{"compound": "Cs2Cd2SPo2", "space_group": "C2/m", "system": "(010) surface, 4.7 Å film", "method": "DFT-PBEsol", "ionization energy [eV]": 4.60}
{"compound": "scheelite-type RbReO₄", "system": "(001) face, 16.2 Å thick film", "method": "BLYP", "ionization energy [eV]": 7.42}
{"compound": "HfZr2SiC4", "space_group": "P3m1", "system": "(11-20) surface, 8.6 Å film", "method": "LAK", "ionization energy [eV]": 3.44}
{"compound": "ZnCN₂", "space_group": "I4̄2d", "system": "(110) face, 6.2 Å thick film", "method": "EV93", "remark": "doubtful: the cells may differ in a second way, such as a distortion that only some of them made, so their differences needn't come from the stated change", "ionization energy [eV]": 5.72}
{"compound": "La₂LuScO₆", "space_group": "P6̄m2", "system": "(112̄0) face, 5.6 Å thick film", "method": "r²SCAN+D3(BJ)-ATM", "ionization energy [eV]": 4.42}
{"compound": "Pb2PdCl6", "space_group": "P21/c", "system": "(001) surface, 4.0 Å film", "method": "hybrid DFT (HSE06)", "ionization energy [eV]": 7.68}
{"compound": "ordered Hg₀.₂₅Zn₀.₇₅S", "space_group": "P3m1", "system": "(112̄0) face, 3.9 Å thick film", "method": "DFT (r2SCAN)", "ionization energy [eV]": 6.26}
{"compound": "Hf4ZrS10", "space_group": "C2/m", "system": "sheet, 2 layers", "method": "r²SCAN+D3(BJ)", "ionization energy [eV]": 6.70}
{"compound": "Fr₂ScInCl₆", "space_group": "Fm3̄m", "system": "(110) face, 15.4 Å thick film", "method": "DFT-PBEsol", "ionization energy [eV]": 5.76}
{"compound": "MgBeCd2Te4", "space_group": "Cm", "system": "(010) surface, 6.6 Å film", "method": "DFT-PBEsol", "ionization energy [eV]": 5.37}
{"compound": "La₂GeI₂", "space_group": "P3̄m1", "system": "free-standing 2D crystal, 3-layer stack", "method": "r²SCAN+D3(BJ)", "ionization energy [eV]": 5.06}
{"compound": "PbSnSe₂", "space_group": "P4/nmm", "system": "(100) face, 6.5 Å thick film", "method": "MS0", "ionization energy [eV]": 4.39}
{"compound": "SrTl₂O₂", "space_group": "R3̄m", "system": "free-standing 2D crystal, 3-layer stack", "method": "vdW-DF-cx", "ionization energy [eV]": 4.76}
{"compound": "MgNiO3", "space_group": "R-3", "system": "(0001) surface, 13.5 Å film", "method": "rVV10", "ionization energy [eV]": 6.69}
{"compound": "HfSnSSe₃", "system": "neutral S_Sn in a sheet, 24-atom simulation cell", "method": "MS1", "remark": "doubtful", "ionization energy [eV]": 6.14}
{"compound": "Pb₃SeTe₂", "space_group": "C2/c", "system": "(010) face, 6.7 Å thick film", "method": "HISS", "ionization energy [eV]": 4.65}